The (010) surface of Mg3Zn2O5 (Immm) (8.5 Å film) was studied in DFT-PBEsol, where its nearest-neighbor distance averaged over all atoms equals 2.101 angstrom, its distance between the top and bottom atomic planes of the slab equals 6.456 angstrom and its closest atom–atom distance equals 2.077 angstrom.
monoclinic Mg6 O8 Sn1 Zn1 (C2/m) was studied in MACE-MPA-0 (machine-learned potential), where its bulk modulus B0 equals 139 GPa.
Within DFT-PBEsol, the neutral V_Te defect in B1 PbTe (32-atom simulation cell) is found to have a theoretical energy gap between occupied and unoccupied states of 0.052 eV.
The neutral W_Se defect (next to 3 W) in trigonal Mo1 Se2 Te2 W1 (P3m1) (24-atom simulation cell) was studied in rev-vdW-DF2, where its mean outward relaxation of the nearest neighbours around the defect equals -0.211 angstrom and its maximum host-atom displacement Δr_max equals 0.213 angstrom.
Within revPBE, a (111) film of LiAl3 (about 12 Å thick) (remark: doubtful) is found to have a DOS within ~0.2 eV of EF of 0.401 states/eV per atom.
The (10-10) surface of TiNbC2 (R-3m) (4.5 Å film) was studied in DFT-r2SCAN, where its DOS within ~0.2 eV of EF equals 0.625 states/eV per atom.
tetragonal Cu3 Fe1 (P4/mmm) was studied in DFT (LDA), where its magnetization M equals 0.64 μB/atom.
monoclinic Al1 Ga3 P4 (Cm) was studied in DFT-PBE, where its volume per atom equals 20.9 A^3/atom.
Within DFT-r2SCAN, a nanosheet of trigonal Hf4 S1 Se4 Te3 (P3m1) (N = 2 layers) (remark: doubtful) is found to have a VBM depth below vacuum of 5.08 eV.
Within HSE06@PBE, a (110) surface slab of Be1 P2 Sn1 (~10 Å thick, indexed on the ordered crystal's axes) is found to have a theoretical minimum vertical band gap of 1.372 eV.
orthorhombic Si2 Ti1 Zr1 (Pmn2₁) was studied in DFT-PBE, where its a equals 3.728 angstrom, its lattice parameter b equals 6.771 angstrom, its c equals 5.183 angstrom, its density equals 4.956 g/cm3, its nearest-neighbor distance averaged over all atoms equals 2.545 angstrom and its closest atom–atom distance equals 2.444 angstrom.
Within PBE+D3(BJ), I substituting for Cl (2-fold site) in ZrCl4 (P-1) (1 in 24) is found to have an a of 6.280 angstrom, a lattice parameter b of 6.430 angstrom, a c of 7.414 angstrom, a ⟨dNN⟩ (dopant site, 2-fold coordination) of 2.925 angstrom and a relative variation of the volume per atom of 2.735 %.